Computed values

When the etch reaction AlF3(s) + 3 H2(g) → AlH3(g) + 3 HF(g) of bulk AlF3 (space group R-3c) is calculated with RPBE//r2SCAN+rVV10 (remark: only r2SCAN+rVV10 has a lab check's verdict), the overall reaction energy per atom removed is 6.61 eV.
When polar orthorhombic (Pca21) ZrO₂ with Ti on 6.25% of the cation sites ((001)-oriented film at -3% epitaxial strain, biaxial, one Zr₃₀Ti₂O₆₄ special quasirandom structure, uniform switching through the Pbcm phase, oxygen ions passing through the cation planes) is calculated with r2SCAN+rVV10 (remark: not checked against measurements), the switching barrier is 80.9 meV per formula unit, the energy of the reversed state relative to the start, with the dopants left in place is 0.2 meV per formula unit and the spontaneous polarization (half the charge switched along c) is 63.0 μC/cm².
We ran r2SCAN with half a core hole on an O atom (neighbours Ga at 1.81 Å (which has 4 O), Ga at 1.85 Å (4 O), Zn at 1.95 Å (4 O)) in amorphous In-Ga-Zn oxide (In:Ga:Zn = 2:1:2) (defect-free, quenched sample 1, 1 eV broadening, energy scale calibrated to ZnO's measured peak) (remark: such values missed their lab check; a learned potential made the glass) and found that its onset of the O K-edge absorption (where the cross-section reaches 0.25 Mb) is 532.94 eV, its centroid of the O K-edge absorption (over 528 to 548 eV) is 539.37 eV, its peak energy of the O K-edge absorption (1st of 2 peaks) is 537.5 eV and its peak energy of the O K-edge absorption (2nd of 2 peaks) is 543.2 eV.
We ran r2SCAN+rVV10 on wurtzite ZnO with Mg on 50% of the cation sites ((0001) film at +3% biaxial strain, one quasi-random Zn24Mg24O48 cell) and found that its volume per cation site is 23.69 Å³, its c/a ratio is 1.462, its mean internal parameter u is 0.4090 and its mean in-plane stress (positive if tensile) is 4.3 GPa.
When interstitial C in Rh (space group Fm-3m) (most stable site, C next to 6 Rh, C taken from diamond) is calculated with r2SCAN+rVV10 on rescaled r2SCAN geometries (remark: the same calculation in r2SCAN missed its lab check on heats of solution), the solution energy (without zero-point energy) is 1.03 eV.
When the gas-phase reaction CoI2 → CoI + I is calculated with ωB97M-V//PBE0-D3(BJ) (remark: unsure, as CCSD(T) disagrees; spin-orbit coupling is treated only roughly), the bond dissociation enthalpy at 298 K is 261.8 kJ/mol, the Gibbs energy of reaction at 298 K and 1 bar is 226 kJ/mol, the Gibbs energy of reaction at 500 K and 1 bar is 199 kJ/mol and the Gibbs energy of reaction at 700 K and 1 bar is 173 kJ/mol.
We ran ωB97M-V//ωB97X-D3(BJ) on the gas-phase electron-impact dissociative ionization e + Ir(CO)(PF₃) → Ir(PF₃)⁺ + CO + 2e (remark: not checked against measurements) and found that its thermochemical threshold energy at 0 K is 10.11 eV.
When Ta impurity replacing Hf at the 180° DW on (010) in the polar o-phase (Pca2_1) of Hf₀.₅Zr₀.₅O₂ (tetragonal displacement pattern kept, in-register polar layers, alternating cation planes normal to c, defect charge state +1, fractional position (0, 0, 0) in the nonpolar parent structure, one defect for every 53 Å² of wall) is calculated with LDA on r2SCAN+rVV10 geometries (remark: not checked against measurements; uncorrected for its images' field, which can attract the wall), the binding energy to the wall (positive if they attract) is 0.194 eV and the size of its energy difference between the two domains is 0.000 eV.
When a free-standing (110) slab of tetragonal (P42/nmc) HfO₂ with 6 cation layers (Miller indices referred to a 3.6 × 3.6 × 5.2 Å cell, 3 H₂O adsorbed per 26 Å² surface cell on each side) is calculated with r2SCAN+rVV10 (remark: not checked against measurements), the spacing between cation layers 1 and 2 (counted from the surface, mean of both faces) is 2.522 Å, the spacing between cation layers 2 and 3 (counted from the surface, mean of both faces) is 2.516 Å and the spacing between cation layers 3 and 4 (counted from the surface, mean of both faces) is 2.524 Å.
When the Vac_C-N_C complex in 4H-silicon carbide (4H polytype, charge -1, on the C site with 4 Si at 1.89 Å and the C site with 4 Si at 1.88 to 1.90 Å, atom: Si with 2 C at 2.15 to 2.16 Å, 3 Si at 2.32 to 2.42 Å and 1 N at 2.67 Å, 1.1 Å from the defect) is calculated with HSE06 ΔSCF on r2SCAN geometries (remark: such values missed their lab check; the frozen core may make Si's shifts 10 to 20% too large), the core-level Si 2p binding-energy shift (relative to the same site in the perfect crystal) is -1.28 eV and the core-level Si 2p binding-energy shift (relative to the mean over Si's sites in the perfect crystal) is -1.26 eV.
When gaseous VO(NH2)2 (name: diamidooxovanadium) is calculated with CCSD(T)//ωB97X-D3(BJ) (remark: not checked against measurements; a large triples correction), the vertical ionization energy is 7.86 eV and the adiabatic ionization energy is 7.63 eV.
We ran HSE06 on an Ir_Ga center in monoclinic InGaZnO₄ (IGZO) (space group P2/m) (ordered cations, ground-state configuration in each charge state) (remark: the supercell may bias an open shell's anisotropy; not checked against measurements) and found that its change in formation energy at a hydrostatic volume change of -1.5% (charge +1, Fermi level at the valence band top) is 112 meV, its change in formation energy at a hydrostatic volume change of +1.5% (charge +1, Fermi level at the valence band top) is -107 meV, its change in formation energy at -2% biaxial strain in the (001) plane (charge +1, Fermi level at the valence band top) is 16 meV, its change in formation energy at +2% biaxial strain in the (001) plane (charge +1, Fermi level at the valence band top) is -12 meV, its change in formation energy at -1% strain under uniaxial stress along [100] (charge +1, Fermi level at the valence band top) is -28 meV and its change in formation energy at +1% strain under uniaxial stress along [100] (charge +1, Fermi level at the valence band top) is 25 meV.
We ran transition-state theory on rev-vdW-DF2//r2SCAN+rVV10 on the reaction [C4H10O3P]H* + HfCl4 → [C4H10O3P]HfCl3* + HCl at a full inhibitor layer of butylphosphonic acid (bound by BuPO3H2 → PC4H10O3* + ½ H2; 5.7 per nm²) on bare Ru(0001) surface (surface cell area 1.57 nm², p = 10 Pa) (remark: not checked against measurements; a chelated product may be lower; a higher saddle may lie on the way; an unconfirmed saddle; the reference layer relaxed to a lower form; the separated products may be too high; with estimated vibrations) and found that its log10 of the net rate per site in s⁻¹, ignoring competing reactions (150 °C) is -17.0, its log10 of the net rate per site in s⁻¹, ignoring competing reactions (250 °C) is -13.4 and its log10 of the net rate per site in s⁻¹, ignoring competing reactions (350 °C) is -10.9.
When the fourth transition state in the aqueous cleavage of the Si-N bond of SiF3-NHSi(OH)3 (a cluster model of silicon nitride) by HF with H3O⁺ (3 further explicit waters, etchant at 1 mol/L, its parts already together, associative path; at this point: Si-N breaks and H transfer) is calculated with B3LYP-D4/C-PCM, the Si-N distance (bond to the leaving group) is 3.040 Å and the magnitude of the imaginary frequency is 55 cm-1.
We ran ωB97M-V/C-PCM//B3LYP-D4 on the reaction H₂O + SiHF(OH)₂ → SiF(OH)₃ + H₂ in aqueous solution (purely implicit solvation in pure water, undissociated molecules at 1 M) (remark: checked against only a few measurements) and found that its Gibbs energy of reaction at 25 °C is -94.3 kJ/mol.
We ran transition-state theory on optB88-vdW//r2SCAN+rVV10 on the reaction HfCl4 → HfCl3* + Cl* at a full inhibitor layer of butanethiol (bound by BuSH → C4H9S* + H*; 5.1 per nm²) on bare C54-TiSi2(001) (1.57 nm² cell, gas at 10 Pa) (remark: not checked against measurements; an unconfirmed saddle; the inhibitors move aside, over an unknown barrier; the slab has a lower form; with estimated vibrations) and found that its log10 of the rate constant of the reaction from the adsorbed state in s⁻¹ (250 °C) is -13.2.
When the reaction O-H* + RuCpEt(CO)2 → O-RuEt(CO)2* + CpH (RuCpEt(CO)2 = dicarbonyl(cyclopentadienyl)(ethyl)ruthenium) on β-Si₃N₄(0001) with mixed OH/NH termination (6.0 and 6.0 groups per nm², respectively) (1.50 nm² of surface per supercell) is calculated with optB88-vdW//r2SCAN+rVV10 (remark: not checked against measurements; the slab has a lower form), the reaction energy (from the separated reactants to the adsorbed products) is 0.05 eV, the reaction energy (from the separated reactants to the separated products) is 1.04 eV and the desorption energy of the gaseous product is 0.98 eV.
When GeH₄ + Zn(C₂H₅)₂ → GeH₃CH₂CH₃ + ZnH(C₂H₅) (gas-phase ligand exchange) is calculated with transition-state theory with Eckart tunneling on PBE0-D3(BJ)//ωB97X-D3(BJ) (remark: not checked against measurements), the log10 of the rate constant in cm³ molecule⁻¹ s⁻¹ (100 °C, high-pressure limit) is -34.0, the log10 of the rate constant in cm³ molecule⁻¹ s⁻¹ (200 °C, high-pressure limit) is -29.7, the log10 of the rate constant in cm³ molecule⁻¹ s⁻¹ (300 °C, high-pressure limit) is -26.9 and the log10 of the rate constant in cm³ molecule⁻¹ s⁻¹ (400 °C, high-pressure limit) is -24.9.
We ran r2SCAN + SOC + Boltzmann transport with a constant mean free path on BaTl4 (space group C2/m) (r2SCAN structure, axes b < c < a) (remark: the same calculation in r2SCAN missed its lab check) and found that its apparent carrier density from the size of the mean Hall coefficient at 295 K is 6.25 ×10²² cm⁻³ and its Hall mobility at 295 K per nm of mean free path is 0.237 cm²/(V s).
When the reaction O-H* + HfCl4 → O-HfCl3* + HCl at a full inhibitor layer of aniline (bound by aniline + OH* → C6H6N* + H2O; 2.7 per nm²) on amorphous MoO3 with 4.1 OH per nm² (a model of molybdenum's native oxide) (1.46 nm² cell, gas at 10 Pa) is calculated with transition-state theory on optB88-vdW//r2SCAN+rVV10 (remark: not checked against measurements; a structure isn't fully relaxed; from a constrained structure, not a true saddle; one patch of a glass that a learned potential made; with estimated vibrations), the log10 of the net rate per site in s⁻¹, ignoring competing reactions (150 °C) is 4.2, the log10 of the net rate per site in s⁻¹, ignoring competing reactions (250 °C) is 4.1 and the log10 of the net rate per site in s⁻¹, ignoring competing reactions (350 °C) is 4.1.
When TiO₂ in the rutile structure with 2 N in place of O and 1 vacant O site for every 16 formula units (lowest in energy of the arrangements tried, relaxed to σ_ij = 0, Cm space group, indexed on the ideal rutile cell with a ≤ b) is calculated with PBEsol (remark: not checked against measurements; the cell is polar, so this may be a frozen ferroelectric's response; undoped rutile TiO2 comes out much too soft; includes local shifts around the defects), the ionic polarization from formal charges is 12.8 μC/cm².
When Cu(110) slab, initially bare, with Br surface coverage of 5.6 atoms per square nanometre (periodic surface cell, 0.72 nm² in area) is calculated with r2SCAN+rVV10, the mean Bader charge (added Br bonded to 2 Cu) is -0.42 e and the mean Br-Cu bond length (added Br bonded to 2 Cu) is 2.349 Å.
When Heusler AlScAu₂ is calculated with TASK (remark: not checked against measurements; the lattice has imaginary phonons at 295 K in one or more functionals), the product ρλ of resistivity and mean free path (constant mean free path) is 10.1 ×10⁻¹⁶ Ω m².
When SiGe (F-43m) with C on 6.25% of the Si sites (1.5×10²¹ cm⁻³) (ordered alloy, periodic array of neutral dopants, at the undoped r2SCAN lattice, no spin-orbit coupling) is calculated with r²SCAN (remark: not checked against measurements), the energy of the conduction valley at L relative to the band edge (undoped host) is 0.421 eV.